Compound  Space group  Case  Theory  Result
SmO(OH)  P21  -  r2SCAN meta-GGA  electronic contribution to the dielectric constant 3.58; wavenumber of the lowest optical phonon at the Γ point 59 cm^-1; max. Gamma-point phonon frequency (incl. LO/TO splitting) 3805 cm^-1; mean wavenumber of the polar vibrational modes 62 cm^-1
CaZnGeO₄  I4̄  -  r2SCAN meta-GGA  highest piezoelectric coupling k² for thickness-longitudinal vibration 8.2 %; maximum longitudinal piezoelectric coefficient d33 15.6 pC/N; highest longitudinal piezoelectric stress constant 1.05 C/m2; highest longitudinal piezoelectric g constant 119.2 mV m/N; hydrostatic piezoelectric charge coefficient 0.0 pC/N; maximum shear piezoelectric coefficient 47.5 pC/N
Na₅CN₂  R3̄m  -  r2SCAN meta-GGA  plasma energy (minimum over polarisation directions) 1.39 eV; solar absorptance of a flat surface 26 %; localized surface plasmon resonance quality factor −ε1/ε2 at 800 nm 0.19; R(800 nm) 77 %; daylight transmittance at a film thickness of 10 nm 76 %; reflectivity difference ΔR between polarisations at λ = 800 nm 27 points
ZrNb₂ intermetallic  I4/mmm  -  r2SCAN meta-GGA  volume per atom 19.7 Å3/atom
Zr₅AlSb₂ (zirconium aluminum antimonide)  I4/mcm  -  r2SCAN+rVV10  magnetic moment 0.00 μ_B/atom
CaPd3B  Pm-3m  -  r2SCAN, for the best-conducting or the mean polarisation  lowest plasmon energy for the electric field along the most conductive direction or averaged over directions 12.10 eV
zirconium monogermanide (ZrGe)  Fm3̄m  -  DFT (PBEsol)  magnetic moment 0.00 μ_B/atom
LaPb intermetallic  Pmmm  -  r2SCAN meta-GGA  volume per atom 31.8 Å3/atom
L11 PtCu  R3̄m  -  r2SCAN+rVV10  magnetic moment 0.00 μ_B/atom
Li₆MgTiN₄ (lithium magnesium titanium nitride)  P4̄3m  temperature: 300  Boltzmann equation in r2SCAN  average lattice thermal conductivity at room temperature (r2SCAN) 11.8 W m-1 K-1; κ_lat along the lowest-conductivity axis (T = 300 K, BTE, r²SCAN) 11.82 W m-1 K-1; κL anisotropy (max/min) at room temperature from the r²SCAN phonon BTE 1.00; r2SCAN Boltzmann-equation mean phonon linewidth relative to frequency at room temperature 3.1 %; wave-like tunneling fraction of the lattice thermal conductivity at room temperature from the Boltzmann transport equation with r2SCAN 8 %
LiSi₂P₅  P2₁/m  -  r2SCAN+rVV10  magnetic moment 0.00 μ_B/atom
CuMgF₅ (copper magnesium fluoride)  C2/c  -  an independent-particle absorption spectrum (r2SCAN, shifted to HSE06's gap)  Δn(589 nm) 0.487; refractive index at 589 nm 1.75; computed energy of the absorption threshold above the fundamental gap 0.05 eV